DFT results

RPBE gives F substituting for Rh in an off-center position in RhAl (space group Pm-3m) (remark: not checked against measurements) an E_f − E_f,min for F sites, Rh-rich limit bounded by zero native defect formation energy of 0.28 eV, an E_f − E_f,min for F sites, Al-rich limit bounded by zero native defect formation energy of 0.00 eV and a defect formation energy relative to the lowest-energy F site, with chemical potentials halfway between their extremes of 0.00 eV. PBEsol gives F on Si's site in WSi2 (space group I4/mmm) (remark: not checked against measurements) an E_f − E_f,min for F sites, W-rich limit bounded by zero native defect formation energy of 0.00 eV, an E_f − E_f,min for F sites, Si-rich limit bounded by zero native defect formation energy of 3.21 eV and a defect formation energy relative to the lowest-energy F site, with chemical potentials halfway between their extremes of 0.00 eV. PBEsol gives interstitial F (F_i) in Al3Zr (space group I4/mmm) (Al3Zr-type structure) (remark: not checked against measurements) an E_f − E_f,min for F sites, Al-rich limit bounded by zero native defect formation energy of 1.22 eV, an E_f − E_f,min for F sites, Zr-rich limit bounded by zero native defect formation energy of 0.00 eV and a defect formation energy relative to the lowest-energy F site, with chemical potentials halfway between their extremes of 0.00 eV. r2SCAN gives a F atom occupying a Si lattice site (F_Si) in NiSi (space group Pnma) (remark: not checked against measurements) an E_f − E_f,min for F sites, Ni-rich limit bounded by zero native defect formation energy of 0.00 eV, an E_f − E_f,min for F sites, Si-rich limit bounded by zero native defect formation energy of 1.98 eV and a defect formation energy relative to the lowest-energy F site, with chemical potentials halfway between their extremes of 0.00 eV. PBEsol predicts that a F substitutional (F_Cu) in Cu (space group Fm-3m) (remark: not checked against measurements) has a formation energy above that of the most favorable F site of 0.00 eV. PBEsol predicts that F substituting for Si in an off-center position in NiSi2 (space group Fm-3m) (remark: not checked against measurements; the real crystal may never be dilute in its defects) has an E_f − E_f,min for F sites, Ni-rich limit bounded by zero native defect formation energy of 0.00 eV, an E_f − E_f,min for F sites, Si-rich limit bounded by zero native defect formation energy of 0.88 eV and a defect formation energy relative to the lowest-energy F site, with chemical potentials halfway between their extremes of 0.00 eV. RPBE gives F substituting for Al in an off-center position in Al3Nb (space group I4/mmm) (Al on 4d in the ideal crystal, tetragonal D0_22 polymorph) (remark: not checked against measurements) an E_f − E_f,min for F sites, Al-rich limit bounded by zero native defect formation energy of 3.53 eV, an E_f − E_f,min for F sites, Nb-rich limit bounded by zero native defect formation energy of 0.29 eV and a defect formation energy relative to the lowest-energy F site, with chemical potentials halfway between their extremes of 1.63 eV. PBEsol gives a F atom occupying a Si lattice site (F_Si) in MoSi2 (space group I4/mmm) (remark: not checked against measurements) an E_f − E_f,min for F sites, Mo-rich limit bounded by zero native defect formation energy of 0.00 eV, an E_f − E_f,min for F sites, Si-rich limit bounded by zero native defect formation energy of 3.62 eV and a defect formation energy relative to the lowest-energy F site, with chemical potentials halfway between their extremes of 0.00 eV. PBEsol gives F substituting for Mo in an off-center position in Mo3Si (space group Pm-3n) (remark: not checked against measurements) an E_f − E_f,min for F sites, Mo-rich limit bounded by zero native defect formation energy of 0.84 eV, an E_f − E_f,min for F sites, Si-rich limit bounded by zero native defect formation energy of 0.00 eV and a defect formation energy relative to the lowest-energy F site, with chemical potentials halfway between their extremes of 0.00 eV. PBEsol predicts that F substituting for Ti in an off-center position in TiSi2 (space group Fddd) (a < b < c) (remark: not checked against measurements) has an E_f − E_f,min for F sites, Ti-rich limit bounded by zero native defect formation energy of 3.49 eV, an E_f − E_f,min for F sites, Si-rich limit bounded by zero native defect formation energy of 0.00 eV and a defect formation energy relative to the lowest-energy F site, with chemical potentials halfway between their extremes of 0.84 eV. PBEsol predicts that interstitial F (F_i) in Mo3Al (space group Pm-3n) (remark: not checked against measurements) has an E_f − E_f,min for F sites, Mo-rich limit bounded by zero native defect formation energy of 0.48 eV, an E_f − E_f,min for F sites, Al-rich limit bounded by zero native defect formation energy of 0.24 eV and a defect formation energy relative to the lowest-energy F site, with chemical potentials halfway between their extremes of 0.00 eV. r2SCAN gives interstitial F (F_i) in Rh (space group Fm-3m) (remark: not checked against measurements; may not be converged with the cell's size) a formation energy above that of the most favorable F site of 1.37 eV. PBEsol predicts that F on Al's site in Al3Ti (space group I4/mmm) (the 2b Al site, D022 structure) (remark: not checked against measurements) has an E_f − E_f,min for F sites, Al-rich limit bounded by zero native defect formation energy of 1.97 eV, an E_f − E_f,min for F sites, Ti-rich limit bounded by zero native defect formation energy of 0.27 eV and a defect formation energy relative to the lowest-energy F site, with chemical potentials halfway between their extremes of 0.73 eV. r2SCAN predicts that F on Si's site in RuSi (space group Pm-3m) (remark: not checked against measurements; may not be converged with the cell's size) has an E_f − E_f,min for F sites, Ru-rich limit bounded by zero native defect formation energy of 0.00 eV, an E_f − E_f,min for F sites, Si-rich limit bounded by zero native defect formation energy of 0.82 eV and a defect formation energy relative to the lowest-energy F site, with chemical potentials halfway between their extremes of 0.09 eV. RPBE predicts that interstitial F in PtSi (space group Pnma) (remark: not checked against measurements; the crystal distorts easily, so it may depend on the cell; a host atom left its site as it relaxed) has an E_f − E_f,min for F sites, Pt-rich limit bounded by zero native defect formation energy of 1.12 eV, an E_f − E_f,min for F sites, Si-rich limit bounded by zero native defect formation energy of 1.64 eV and a defect formation energy relative to the lowest-energy F site, with chemical potentials halfway between their extremes of 1.35 eV. PBEsol predicts that F substituting for Ni in an off-center position in NiAl (space group Pm-3m) (remark: not checked against measurements) has an E_f − E_f,min for F sites, Ni-rich limit bounded by zero native defect formation energy of 0.00 eV, an E_f − E_f,min for F sites, Al-rich limit bounded by zero native defect formation energy of 0.00 eV and a defect formation energy relative to the lowest-energy F site, with chemical potentials halfway between their extremes of 0.00 eV.